First-principles data

harmonic transition-state theory on optB88-vdW//rev-vdW-DF2 predicts that the reaction Co(PF2)(PF3)2* → Co(PF3)2* + PF2* on Al/Co-terminated CoAl(110) (remark: the same calculation in rev-vdW-DF2 missed its lab check on barriers; the program warned about an electronic state; no saddle, as the path falls straight to the products) has a log10 of the forward rate constant in s⁻¹ (200 °C) of 7.1, a log10 of the forward rate constant in s⁻¹ (300 °C) of 8.0 and a log10 of the forward rate constant in s⁻¹ (400 °C) of 8.7.
optB88-vdW//r²SCAN+rVV10 predicts that the reaction O-H* + Hf(NMe2)4 → O-Hf(NMe2)3* + HNMe2 (Hf(NMe2)4 = tetrakis(dimethylamido)hafnium) at a full inhibitor layer of trimethoxy(propyl)silane (bound by Si(nPr)(OMe)3 + H* → SiC5H13O2* + CH4O; 2.0 per nm²) on OH-terminated a-WO₃ (4.1 OH/nm²) as a model for tungsten native oxide (1.46 nm² cell) (remark: not checked against measurements; from a constrained structure, not a true saddle; its electronic state is in doubt; one patch of a glass that a learned potential made) has an activation barrier (from the adsorbed state) of 1.15 eV.
transition-state theory on r²SCAN+rVV10 predicts that a single Ru adatom on the Ta_0.75Zr_0.25 top layer of Ta(110) (remark: not checked against measurements; the slab's magnetism may be an artefact; the added element's arrangement is assumed) has a rate per path of hopping in the easiest direction (25 °C) of 9.1e-12 s⁻¹, a rate per path of hopping in the easiest direction (100 °C) of 4.7e-07 s⁻¹, a rate per path of hopping in the easiest direction (250 °C) of 0.11 s⁻¹ and a rate per path of hopping in the easiest direction (400 °C) of 110 s⁻¹.
transition-state theory on rev-vdW-DF2//r²SCAN+rVV10 gives the reaction O-H* + SiHCl3 → O-SiHCl2* + HCl on amorphous SiO2 with 4.1 OH per nm² (1.45 nm² cell, gas at 10 Pa) (remark: this method missed its lab check on sticking probabilities; one patch of a glass that a learned potential made; the reference surface relaxed to a lower form; the slab has a lower form) a log10 of the reverse rate constant in s⁻¹ (250 °C) of 2.5 and a log10 of the reaction probability per collision (250 °C) of -8.5.
r²SCAN+rVV10 gives the reaction Ru(PhEt)(Et-chd) → Ru(PhEt)* + Et-chd* (Ru(PhEt)(Et-chd) = (1-ethyl-1,4-cyclohexadiene)(ethylbenzene)ruthenium) at a full inhibitor layer of pyridine (bound by pyridine → C5H4N* + ½ H2; 4.5 per nm²) on TiN(100) (clean surface) (1.78 nm² cell) (remark: not checked against measurements; a structure isn't fully relaxed; a surface atom is drawn up, over an unknown barrier; from a constrained structure, not a true saddle; its electronic state is in doubt) an activation barrier (from the adsorbed state) of 6.99 eV.
r²SCAN-D4//PBE0-D3(BJ) predicts that the gas-phase reaction AlMe2(SiCl3) → AlMe2 + SiCl3 (remark: not checked against measurements) has a bond dissociation enthalpy at 298 K of 282.7 kJ/mol.
RPBE-D3//r²SCAN+rVV10 gives H2S adsorbed on AlN(10-10), with one NH2 on each top Al and one H on each top N (coverage 1.08 per nm², intact) (remark: not checked against measurements; at best metastable, as a reacted form is lower in r2SCAN+rVV10) an adsorption energy (negative if bound) of -0.37 eV.
PBEsol ΔSCF on r²SCAN+rVV10 geometries predicts that a surface O atom (bonded to H and Al, and to Ge of the adsorbate; donating an H bond to O; 0.2 Å above the adsorbate-free surface's top heavy atom) beside intact adsorbed GeF4 on hydroxylated α-Al2O3(0001), with 15.3 bridging OH per nm² (coverage 0.73 per nm²) (remark: its lab check passed, but had no case like this) has a core-level O 1s binding energy (from the vacuum level of the adsorbate-free surface, calibrated to one measured line) of 537.16 eV and a core-level O 1s binding-energy shift (relative to the substrate's own line) of 2.82 eV.
LAK on r²SCAN geometries predicts that Ge-doped Si (Fd-3m, 7.7×10²⁰ cm⁻³, 1.56 at.% substitutional Ge) (periodic array of neutral dopants, at the undoped r2SCAN lattice, no spin-orbit coupling) (remark: the same calculation in HSE06 missed its lab check) has a computed change in the band gap on doping (between the host-like band edges) of -0.007 eV.
r²SCAN+rVV10 gives Si₂H₆ on hydroxylated anatase TiO₂(001) with 4.7 terminal OH per nm² (coverage 0.78 per nm², intact) (remark: not checked against measurements; the real surface's reconstruction is left out; at best metastable, as a reacted form is lower in r2SCAN+rVV10) an adsorption energy (negative if bound) of -0.41 eV.
transition-state theory on optB88-vdW//r²SCAN+rVV10 gives the reaction O-H* + Ru(tmm)(CO)3 → O-Ru(CO)3(tmm·H)* (Ru(tmm)(CO)3 = tricarbonyl(trimethylenemethane)ruthenium) at a full inhibitor layer of butanethiol (bound by BuSH + OH* → C4H9S* + H2O; 5.2 per nm²), less one molecule per cell, on OH-terminated amorphous InGaZnO₄ (6.9 OH nm⁻²) (1.16 nm² cell, gas at 10 Pa) (remark: not checked against measurements; a higher saddle may lie on the way; from a constrained structure, not a true saddle; one patch of a glass that a learned potential made; the slab has a lower form; with estimated vibrations) a log10 of the rate constant of the reaction from the adsorbed state in s⁻¹ (250 °C) of -15.7.
RPBE ΔSCF on r²SCAN+rVV10 geometries predicts that a C atom (in CH3Al; bonded to 3 H and Al) of reacted AlMe2Cl (split into CH3Al (on Co), CH3 (on Co) and Cl (on Co)) on bare Co(0001) (coverage 1.19 per nm²) (remark: not checked against measurements; other products may be lower; the hole is probably overscreened in this small cell) has a core-level C 1s binding-energy shift (relative to C bonded to 3 H and Al in gaseous AlMe2Cl, after adding the adsorbate-free surface's work function) of -1.40 eV.
CCSD(T)//ωB97X-D3(BJ) predicts that MoCl⁺ formation from gas-phase MoOCl (e⁻ + MoOCl → MoCl⁺ + O + 2e⁻) (remark: not checked against measurements; some of this molecule's thresholds have a large triples correction) has a thermochemical threshold energy at 0 K of 14.50 eV.
harmonic transition-state theory on RPBE//rev-vdW-DF2 gives the reaction CH2CCHCHCHCHCC* → CH2CCHCH* + CHCHCC* on Si-terminated PtSi(011) (axes b < a < c) (remark: a much lower path may exist) a log10 of the forward rate constant in s⁻¹ (200 °C) of -13.1, a log10 of the forward rate constant in s⁻¹ (300 °C) of -8.7, a log10 of the forward rate constant in s⁻¹ (400 °C) of -5.6 and a log10 of the backward rate constant in s⁻¹ (300 °C, per site at unit coverages) of -11.2.
DD-PBE0 on HSE06 geometries gives the arsenic–vacancy pair (E center) (AsSi–VSi) in diamond cubic Si (space group #227) (charge 0, spin 1/2, about Cs symmetry, nucleus: Si with 4 Si at 2.34 to 2.38 Å, 5.91 Å from the atom with the most spin, mean of 2 alike) a net spin on the atom (in its Voronoi cell) of 0.023 electrons.
a collision-limit estimate on CCSD(T)//PBE0-D3(BJ) gives the gas-phase reaction SnCl3 → SnCl2 + Cl (remark: not checked against measurements) a log10 of an upper bound on the high-pressure rate constant in s⁻¹ (200 °C) of -1.9, a log10 of an upper bound on the high-pressure rate constant in s⁻¹ (300 °C) of 1.3 and a log10 of an upper bound on the high-pressure rate constant in s⁻¹ (400 °C) of 3.5.
r²SCAN predicts that a chlorine–hydrogen defect pair (Cl_S–Hᵢ) in molybdenite (MoS₂) (space group #194) (2H polytype, at the measured lattice, charge 0, Cs symmetry) has a bond length H-Mo (at the defect) of 1.618 Å and a net spin moment of 0 μB.
r²SCAN gives Cl at the Cu(111)/α-quartz SiO₂(0001) coincidence interface with O-terminated SiO₂ (substituting on the most open Cu site, one solute atom per 0.66 nm², matched at 4:1 surface cells, rotated by 0°, SiO2 strained by 2.8% and 2.8%) (remark: not checked against measurements; an idealized interface, with no sites tried inside the SiO2) a segregation energy from a substitutional site in bulk Cu (negative if bound) of 0.18 eV.
r²SCAN predicts that the S-for-Al substitution at the coincidence-type interphase boundary between (110)-oriented RuAl and (0001)-oriented Ti (one solute atom per 1.26 nm², matched at 10:18 surface cells, rotated by 5.3°, Ti strained by -2.2% and -4.2%) (remark: this method missed its lab check; an idealized interface, with no sites tried inside the Ti; the conductor would break within itself first) has a Rice-Wang change in the work of separation per solute atom (negative if embrittling) (solute on the Ti fracture surface) of -1.40 eV and a change in the work of separation per area (solute on the Ti fracture surface) of -0.18 J/m².
r²SCAN+rVV10 predicts that the short-circuited Ta/o-Hf₀.₅Zr₀.₅O₂/Ta heterostructure (polar Pca2_1 phase, all layers (001)-oriented) (8 cation planes thick, ordered alloy, bcc Ta strained to fit the film, abrupt single-domain model, polarization counted from cubic fluorite, at the interface that the polarization points toward) (remark: not checked against measurements; the film reconstructed here) has an areal density of contacts from the film's Hf to the electrode's Ta of 15.1 per nm², a shortest length of contacts from the film's Hf to the electrode's Ta of 2.98 Å and a mean length of contacts from the film's Hf to the electrode's Ta of 3.53 Å.
r²SCAN gives vacant O site in amorphous In–Ga–Zn oxide (In:Ga:Zn = 1:4:1) (174-atom sample no. 3, Fermi level at the conduction band minimum, against ½O2) (remark: a learned potential made the glass; not checked against measurements) a formation energy at the most stable site (charge +2) of 2.74 eV and a formation energy at the most stable site (charge 0) of 2.85 eV.
transition-state theory on RPBE with r²SCAN+rVV10's prefactor predicts that a single Ir adatom on Cu(100) under 1.5% of biaxial compression (remark: not checked against measurements) has a rate per path of hopping in the easiest direction (25 °C) of 3.8e-06 s⁻¹, a rate per path of hopping in the easiest direction (100 °C) of 0.015 s⁻¹, a rate per path of hopping in the easiest direction (250 °C) of 190 s⁻¹ and a rate per path of hopping in the easiest direction (400 °C) of 35000 s⁻¹.
r²SCAN predicts that interstitial O at the coincidence interface of RhAl(110) with O-terminated α-quartz SiO2(0001) (one solute atom per 1.25 nm², matched at 10:6 surface cells, rotated by 0°, SiO2 strained by 0.9% and -1.1%) (remark: not checked against measurements; an idealized interface, with no sites tried inside the SiO2; the partner has distorted) has a segregation energy from an interstitial site in bulk RhAl (negative if bound) (most stable site) of -2.89 eV.
PBEsol ΔSCF on r²SCAN+rVV10 geometries gives a C atom (in C3H9AlNO; bonded to 3 H and C; one of 2 alike) of the adsorbed product of the step N-AlMe(OiPr)* + NH3 → N-Al(NH2)(OiPr)* + CH4 (earlier: AlMe2(OiPr) monomer binds at N-H and loses Me as CH4) on (0001) face of beta-Si₃N₄ bearing 6.0 NH₂ and 6.0 NH species per square nanometre (coverage 0.67 per nm²) (remark: not checked against measurements; the product may have lower forms) a core-level C 1s binding-energy shift (relative to C bonded to 3 H and C in gaseous AlMe2(OiPr)) of -1.55 eV.
a mean-field microkinetic model on optB88-vdW//rev-vdW-DF2 (worse than guessing on published processes) gives Ir deposition on an Ir(211) substrate by thermal ALD with sequential exposures to IrF₆ and then N₂H₄ (doses: 10 Pa for 2 s then 100 Pa for 10 s, with 5 s purges) (remark: this model missed its lab check; every site acts as a step edge in the model) a highest temperature of the ALD window (scanned from 50 to 400 °C) of 75 °C.
ωB97M-V//ωB97X-D3(BJ) gives the gas-phase dissociative ionization e⁻ + BCl3(NMe3) → BCl2(NMe3)⁺ + Cl + 2 e⁻ (remark: not checked against measurements) a thermochemical threshold energy at 0 K of 10.10 eV.
RPBE//rev-vdW-DF2 gives BH₂OC(CF₃)(CHC(CF₃)(O))* → hfac* + BH₂* on Rh(111) (hfac: hexafluoroacetylacetonate) (remark: a bond is so stretched that an adsorbate may be little more than its pieces; the barrier may be far too high, as the path may not begin at the reactant's lowest pose) an activation barrier from the adsorbed reactant of 0.78 eV.
HSE06 band edges on the r²SCAN+rVV10 line-up predicts that (0001)-oriented wurtzite AlN between short-circuited titanium-terminated TiC(111) electrodes (8 cation planes thick, rock-salt TiC strained to fit the film, abrupt single-domain model) (remark: this method missed its lab check) has an electron barrier (interface that the polarization points away from) of 2.14 eV, an electron barrier (interface that the polarization points toward) of 2.96 eV, a hole barrier (interface that the polarization points away from) of 3.55 eV and a hole barrier (interface that the polarization points toward) of 2.73 eV.
rev-vdW-DF2 gives Si₃H₈/NiSi₂(111) (Si-terminated) a zero-point energy change on adsorption of 0.02 eV, a net Bader charge on the adsorbate of -0.06 e, a work function change on adsorption (one adsorbate per 1.15 nm²) of -0.05 eV and a highest harmonic wavenumber of the adsorbate of 2147 cm-1.
r²SCAN with half a core hole gives an O atom (of a hydroxyl; neighbours In at 2.15 Å (which has 5 O), In at 2.20 Å (6 O), Zn at 2.27 Å (5 O); H at 0.973 Å; 0.97 Å from the defect) at interstitial H (charge +1; as a hydroxyl; nearest metals Zn at 2.3 Å, In at 2.4 Å, In at 2.5 Å, Zn at 2.6 Å and In at 3.0 Å) in amorphous oxide with a metal composition of In:Ga:Zn = 5:1:6 (1 eV broadening, energy scale calibrated to ZnO's measured peak) (remark: not checked against measurements; a learned potential made the glass) a peak cross-section of the O K-edge absorption (1st of 2 peaks) of 1.14 Mb and a peak cross-section of the O K-edge absorption (2nd of 2 peaks) of 1.25 Mb.
ωB97M-V/SMD//B3LYP-D4 predicts that the first intermediate in the aqueous cleavage of the Al-O bond of Al(OH)2(H2O)-OSi(OH)3 (a cluster model of a silicate of Al) by NH3 (3 further explicit waters, etchant at 1 mol/L, a path on which the metal first binds the new group; at this point: with the bond whole and a new group other than water on the metal) has a Al-O Wiberg bond order (bond to the leaving group) of 0.60, an intrinsic atomic orbital charge on the central Al of 1.55 e, an intrinsic atomic orbital charge on the leaving O of -1.07 e and a Al-N Wiberg bond order (new bond) of 0.41.
r²SCAN + transition-state theory with r²SCAN vibrations gives palladium–silicon divacancy in Pd₂Si (space group #189) (remark: this method missed its lab check on diffusion in compounds; the vibrations may not be converged with the k-points; a lower path may exist; may depend on the cell's size; the crystal distorts easily, so it may depend on the cell; may be far off, as the crystal is nearly unstable) a log10 of the defect's own diffusion coefficient in cm²/s at 300 °C (in the basal plane) of -10.5.